LDA+U gives Mg3Se5Zn2 (I-4m2, #119) (ε = +3% along [110], all other strain components zero) an energy relative to the unstrained cell of 4.538 meV/atom and a uniaxial stress, positive in tension of 2.163 GPa.